Relaxed structures from a DFT study of these cases:
- a layer of atomic O on the stepped Rh(211) surface; 9.9 O atoms/nm²
- subsurface interstitial O under the stepped Rh(211) surface
- inward diffusion of O at the stepped Rh(211) surface
- outward diffusion of O at the stepped Rh(211) surface
- the transition state for diffusion of O into the stepped Rh(211) surface

They can include metastable forms, forms that only their symmetry keeps from distorting, and reference structures, such as a clean host or a free molecule. Many lattices were held, and may come from another functional. Learned potentials proposed many of the starting structures, and made any amorphous part.

A slab (7 O and 56 Rh atoms), relaxed in rev-vdW-DF2 with the first 16 atoms held:
63
Lattice="8.5123 0 0 -1.7025 8.3403 0 0 0 23.6" pbc="T T F"
Rh 4.256 1.738 5.5
Rh 5.959 3.823 5.5
Rh -0.851 5.908 5.5
Rh 0.851 7.993 5.5
Rh 6.81 1.39 6.277
Rh 0 3.475 6.277
Rh 1.702 5.56 6.277
Rh 3.405 7.645 6.277
Rh 0.851 1.042 7.054
Rh 2.554 3.128 7.054
Rh 4.256 5.213 7.054
Rh 5.959 7.298 7.054
Rh 3.405 0.695 7.831
Rh 5.107 2.78 7.831
Rh 6.81 4.865 7.831
Rh 0 6.95 7.831
Rh 7.69 2.434 8.549
Rh 5.962 0.317 8.555
Rh 0.863 4.51 8.593
Rh 2.563 6.59 8.592
Rh 1.702 2.087 9.378
Rh 3.413 4.169 9.378
Rh 5.109 6.26 9.384
Rh -1.663 8.31 9.357
Rh 4.242 1.747 10.142
Rh -0.852 5.897 10.143
Rh 5.946 3.841 10.155
Rh 0.855 8.005 10.16
Rh 6.867 1.346 10.7
Rh -0.022 3.486 10.924
Rh 1.706 5.569 10.902
Rh 3.393 7.675 10.927
Rh 0.876 1.054 11.729
Rh 2.512 3.144 11.688
Rh 4.251 5.281 11.722
Rh 5.982 7.307 11.708
Rh 3.382 0.693 12.541
O 6.397 1.702 12.539
Rh 4.921 2.935 12.468
Rh 6.803 4.857 12.543
Rh 0.003 6.931 12.451
Rh 0.884 4.542 13.24
Rh 2.503 6.56 13.221
Rh 7.903 2.496 13.419
Rh 5.898 0.084 13.462
Rh 0.091 0.02 14.053
Rh 3.408 4.258 14.094
Rh 1.821 2.128 14.213
Rh 5.208 6.207 14.188
Rh 4.31 1.672 14.833
Rh 6.029 3.787 14.927
Rh -0.812 5.82 14.853
Rh 0.918 7.991 14.925
O 4.245 3.443 15.701
Rh 3.302 7.31 15.736
O -0.84 7.583 15.713
Rh 6.806 1.008 15.787
Rh 1.631 5.187 15.784
Rh -0.122 3.266 15.869
O 1.759 3.215 16.044
O 5.164 7.392 16.009
O 6.708 2.79 16.599
O 1.612 6.965 16.562

A slab (7 O and 56 Rh atoms), relaxed in rev-vdW-DF2 with the first 16 atoms held:
63
Lattice="8.5123 0 0 -1.7025 8.3403 0 0 0 23.6" pbc="T T F"
Rh 4.256 1.738 5.5
Rh 5.959 3.823 5.5
Rh -0.851 5.908 5.5
Rh 0.851 7.993 5.5
Rh 6.81 1.39 6.277
Rh 0 3.475 6.277
Rh 1.702 5.56 6.277
Rh 3.405 7.645 6.277
Rh 0.851 1.042 7.054
Rh 2.554 3.128 7.054
Rh 4.256 5.213 7.054
Rh 5.959 7.298 7.054
Rh 3.405 0.695 7.831
Rh 5.107 2.78 7.831
Rh 6.81 4.865 7.831
Rh 0 6.95 7.831
Rh 5.973 0.335 8.59
Rh 7.682 2.419 8.586
Rh 0.866 4.507 8.587
Rh 2.577 6.588 8.586
Rh 1.714 2.078 9.369
Rh 3.419 4.164 9.369
Rh 5.121 6.252 9.377
Rh -1.683 8.331 9.366
Rh 4.266 1.738 10.134
Rh 5.958 3.823 10.131
Rh -0.85 5.9 10.142
Rh 0.869 7.994 10.13
Rh 6.829 1.391 10.891
Rh 0.009 3.478 10.904
Rh 1.716 5.557 10.898
Rh 3.409 7.663 10.908
Rh 0.874 1.06 11.704
Rh 2.556 3.135 11.67
Rh 4.273 5.234 11.711
Rh 5.969 7.319 11.692
Rh 5.03 2.737 12.429
Rh 0.028 6.952 12.401
Rh 3.39 0.688 12.507
Rh 6.822 4.939 12.484
Rh 5.954 0.338 13.228
Rh 7.732 2.346 13.246
Rh 0.855 4.519 13.237
Rh 2.557 6.583 13.193
O 6.251 3.552 13.831
Rh 0.056 0.028 14.015
Rh 3.419 4.231 14.008
Rh 1.761 2.128 14.111
Rh 5.159 6.295 14.143
Rh 4.278 1.631 14.841
Rh -0.792 5.955 14.773
Rh 0.862 8.018 14.868
O 4.234 3.397 15.633
Rh 3.264 7.465 15.613
Rh -0.179 3.31 15.744
Rh 5.972 4.335 15.682
Rh 1.652 5.225 15.707
O -0.89 7.678 15.73
Rh 6.802 0.945 15.773
O 1.71 3.248 15.883
O 5.133 7.285 15.969
O 1.625 7.01 16.484
O 6.75 2.669 16.617

A slab (7 O and 56 Rh atoms), relaxed in rev-vdW-DF2 with the first 16 atoms held:
63
Lattice="8.5123 0 0 -1.7025 8.3403 0 0 0 23.6" pbc="T T F"
Rh 4.256 1.738 5.5
Rh 5.959 3.823 5.5
Rh -0.851 5.908 5.5
Rh 0.851 7.993 5.5
Rh 6.81 1.39 6.277
Rh 0 3.475 6.277
Rh 1.702 5.56 6.277
Rh 3.405 7.645 6.277
Rh 0.851 1.042 7.054
Rh 2.554 3.128 7.054
Rh 4.256 5.213 7.054
Rh 5.959 7.298 7.054
Rh 3.405 0.695 7.831
Rh 5.107 2.78 7.831
Rh 6.81 4.865 7.831
Rh 0 6.95 7.831
Rh 5.963 0.317 8.554
Rh 7.689 2.433 8.552
Rh 0.866 4.509 8.592
Rh 2.564 6.591 8.595
Rh 1.702 2.082 9.378
Rh 3.41 4.169 9.381
Rh 5.111 6.258 9.377
Rh -1.662 8.312 9.365
Rh 4.241 1.741 10.143
Rh 5.946 3.834 10.149
Rh -0.855 5.898 10.146
Rh 0.858 7.994 10.153
Rh 6.864 1.348 10.707
Rh -0.023 3.483 10.919
Rh 1.689 5.561 10.913
Rh 3.394 7.665 10.926
Rh 0.861 1.037 11.719
Rh 2.503 3.141 11.684
Rh 4.227 5.262 11.691
Rh 5.976 7.292 11.709
Rh 3.412 0.669 12.524
O 6.4 1.743 12.542
Rh 4.905 2.948 12.482
Rh 6.823 4.855 12.523
Rh 0.016 6.935 12.462
Rh 0.903 4.536 13.289
Rh 2.54 6.554 13.281
Rh 5.935 0.101 13.437
Rh 7.896 2.517 13.458
Rh 1.79 2.073 14.051
Rh 5.125 6.17 14.052
Rh -1.661 8.338 14.11
Rh 3.385 4.222 14.183
Rh 4.286 1.698 14.829
Rh -0.851 5.876 14.826
Rh 6.014 3.834 14.91
Rh 0.913 8.026 14.907
Rh 6.922 1.294 15.798
Rh 0.118 3.446 15.792
O 4.247 3.418 15.766
Rh 1.752 5.48 15.804
Rh 3.525 7.537 15.776
O -0.861 7.595 15.753
O 6.92 3.062 16.589
O 1.793 7.233 16.581
O 1.67 3.848 16.742
O 5.01 8.048 16.778

A slab (7 O and 56 Rh atoms), relaxed in rev-vdW-DF2 with the first 16 atoms held:
63
Lattice="8.5123 0 0 -1.7025 8.3403 0 0 0 23.6" pbc="T T F"
Rh 4.256 1.738 5.5
Rh 5.959 3.823 5.5
Rh -0.851 5.908 5.5
Rh 0.851 7.993 5.5
Rh 6.81 1.39 6.277
Rh 0 3.475 6.277
Rh 1.702 5.56 6.277
Rh 3.405 7.645 6.277
Rh 0.851 1.042 7.054
Rh 2.554 3.128 7.054
Rh 4.256 5.213 7.054
Rh 5.959 7.298 7.054
Rh 3.405 0.695 7.831
Rh 5.107 2.78 7.831
Rh 6.81 4.865 7.831
Rh 0 6.95 7.831
Rh 5.971 0.335 8.59
Rh 7.677 2.42 8.583
Rh 0.872 4.508 8.571
Rh 2.57 6.594 8.584
Rh -1.688 8.328 9.35
Rh 1.722 2.079 9.372
Rh 3.412 4.162 9.378
Rh 5.11 6.246 9.361
Rh 4.259 1.74 10.146
Rh 5.953 3.822 10.143
Rh -0.848 5.905 10.122
Rh 0.85 7.992 10.143
Rh 6.801 1.379 10.867
Rh 0.014 3.49 10.878
Rh 1.696 5.56 10.889
Rh 3.377 7.646 10.898
Rh 0.889 1.03 11.645
Rh 5.947 7.24 11.648
Rh 2.562 3.137 11.708
Rh 4.242 5.207 11.697
Rh 6.806 4.898 12.412
Rh 3.374 0.7 12.52
Rh 5.14 2.801 12.479
Rh -0.002 6.95 12.463
O 7.731 1.324 12.834
Rh 5.897 0.322 13.243
Rh 0.905 4.543 13.192
Rh 2.554 6.597 13.226
Rh 7.529 2.961 13.887
Rh 5.087 6.233 13.995
Rh 1.642 2.14 14.067
Rh 3.367 4.193 14.099
Rh 8.487 0.02 14.191
Rh 4.216 1.746 14.79
Rh -0.874 5.693 14.782
Rh 0.847 8.02 14.882
Rh 5.71 4.057 15.297
Rh 3.447 7.621 15.59
Rh 1.726 5.499 15.713
O -0.901 7.426 15.683
O 3.958 3.369 15.834
Rh 6.781 1.344 15.917
Rh 0.174 3.405 16.173
O 1.766 7.259 16.514
O 6.864 3.104 16.703
O 4.962 7.973 16.661
O 1.725 4.007 16.907

A slab (7 O and 56 Rh atoms), relaxed in rev-vdW-DF2 with the first 16 atoms held:
63
Lattice="8.5123 0 0 -1.7025 8.3403 0 0 0 23.6" pbc="T T F"
Rh 4.256 1.738 5.5
Rh 5.959 3.823 5.5
Rh -0.851 5.908 5.5
Rh 0.851 7.993 5.5
Rh 6.81 1.39 6.277
Rh 0 3.475 6.277
Rh 1.702 5.56 6.277
Rh 3.405 7.645 6.277
Rh 0.851 1.042 7.054
Rh 2.554 3.128 7.054
Rh 4.256 5.213 7.054
Rh 5.959 7.298 7.054
Rh 3.405 0.695 7.831
Rh 5.107 2.78 7.831
Rh 6.81 4.865 7.831
Rh 0 6.95 7.831
Rh 5.966 0.326 8.577
Rh 7.683 2.427 8.575
Rh 0.869 4.507 8.582
Rh 2.565 6.589 8.587
Rh -1.689 8.335 9.35
Rh 1.717 2.079 9.373
Rh 3.412 4.162 9.38
Rh 5.114 6.243 9.367
Rh 4.247 1.726 10.142
Rh 5.957 3.819 10.135
Rh -0.851 5.909 10.147
Rh 0.845 7.983 10.159
Rh 6.78 1.411 10.831
Rh 0.012 3.502 10.881
Rh 1.703 5.546 10.901
Rh 3.38 7.629 10.895
Rh 5.959 7.278 11.637
Rh 0.863 1.052 11.651
Rh 2.566 3.112 11.699
Rh 4.27 5.206 11.696
Rh 5.115 2.776 12.441
Rh 3.404 0.654 12.535
Rh 6.841 4.857 12.508
Rh 0.028 6.929 12.502
O 7.954 0.482 13.124
Rh 5.919 0.321 13.205
Rh 7.686 2.5 13.227
Rh 0.901 4.492 13.257
Rh 2.591 6.564 13.271
Rh 1.72 2.005 14.049
Rh 5.161 6.229 14.022
Rh 3.438 4.163 14.054
Rh 4.299 1.677 14.79
Rh -1.536 8.233 14.802
Rh 6.036 3.87 14.876
Rh -0.763 5.837 14.854
Rh 1.025 7.936 15.048
Rh 3.729 7.545 15.628
Rh 0.142 3.403 15.683
O 4.263 3.408 15.69
Rh 1.889 5.398 15.74
Rh 6.854 1.376 15.82
O -0.551 7.317 16.19
O 6.948 3.188 16.564
O 2.076 7.103 16.583
O 1.7 3.775 16.656
O 6.342 0.056 17.049
